Calculated properties

Calculations on a neutral S-on-Te antisite (site 1 of 3) in a sheet of Sb4S3Te3 (20-atom cell) with PBE yield a vertical distance between the top and bottom atoms of 7.185 Å, an average outward displacement of the defect's nearest neighbors of -0.142 Å and a max. displacement of host atoms of 0.352 Å.

With LDA, we obtain for the point defect I_Te in Sb₂Se₂Te (space group R3m, No. 160) (25% I doping, -1% biaxial strain in the (0001) plane) a theoretical widest band gap in the vicinity of the Fermi level of 0.227 eV and a theoretical energy separation between the highest filled and lowest empty states of 0.000 eV.

Calculations on SnPbS₂(110) surface (space group P4/mmm, No. 123) (5.8 Å thick layer) with PBE (remark: doubtful: it includes the strain energy of another functional's geometry) yield a surface energy of 0.06 J m⁻².

With PBEsol, we obtain for wurtzite ZnS(112̄0) surface (5.7 Å thick layer) a surface energy of 0.52 J m⁻².

Calculations on Ga₄Al₂P₅Sb (space group P1, No. 1) with PBEsol yield a cell parameter a of 3.931 Å, a b lattice parameter of 6.808 Å and a c of 10.40 Å.

Calculations on AgInS₂ (space group P3m1, No. 156) with PBEsol (remark: doubtful) yield a ⟨v_F⟩ of 2.339 10⁵ m/s.

Calculations on MgLaAuAl(110) surface (space group F4̄3m, No. 216) (10.2 Å thick layer) with PBE yield an average nearest-neighbor distance of 2.943 Å, a slab thickness d between the centres of the outermost atoms of 8.160 Å and a minimum interatomic distance of 2.896 Å.

With PBEsol, we obtain for the point defect Al_Fe in FeCoB₂ (space group Pmn2₁, No. 31) (doped with 25% aluminum) a cell parameter a of 2.987 Å, a b lattice parameter of 5.294 Å, a c of 3.937 Å, an average bond length at the dopant site (7 nearest neighbors) of 2.213 Å and a change in average atomic volume of 2.012 %.